Simulation summary

compound	space group	system	method	remark	result
Cs2TlCl5	I4mm	+1.5% uniaxial strain along [110]	DFT (LDA)	-	reciprocal of the direction-averaged inverse hole effective mass 1.545 m_e; total energy per atom referenced to zero strain 0.351 meV atom⁻¹; uniaxial stress (+ tensile, − compressive) 0.234 GPa
AlIn<sub>2</sub>YN<sub>4</sub>	I4/mmm, No. 139	-	DFT (r2SCAN)	-	reciprocal of the direction-averaged inverse hole effective mass 0.537 m_e
RuGe<sub>3</sub>O<sub>8</sub>	Immm, No. 71	-	MS2	-	reciprocal of the direction-averaged inverse hole effective mass 2.057 m_e; highest spin moment of any atom 1.436 μ_B
β-PbO	-	-	DFT (LDA)	doubtful	reciprocal of the direction-averaged inverse hole effective mass 2.448 m_e